Simulation summary

We ran r2SCAN ΔSCF on a Zn atom (with a share of the trapped electrons; neighbours O at 2.01 and 2.12 Å; nearest metal Zn at 2.44 Å; 1.78 Å from the defect) at an O vacancy (charge 0; the missing O was bonded to 1 Ga and 2 Zn; nearest metals Zn at 1.8 Å, Zn at 2.4 Å, Ga at 3.5 Å, Zn at 3.6 Å and Zn at 3.6 Å) in glassy InGaZnO4 (remark: not checked against measurements; a learned potential made the glass; it may ionize in a larger cell; includes a lasting rearrangement of the glass) and found that its core-level Zn 2p binding-energy shift (relative to its element's mean in the defect-free film) is -0.12 eV. When the Cu_Zn–Si_Zn center in B4 ZnO (charge +1, atom: Zn with 4 O at 1.98 to 2.00 Å and 1 Cu at 2.70 Å, 2.7 Å from the defect) is calculated with PBEsol ΔSCF on r2SCAN geometries (remark: such values missed their lab check, which had only other elements), the core-level Zn 2p binding-energy shift (relative to the perfect crystal) is 0.24 eV.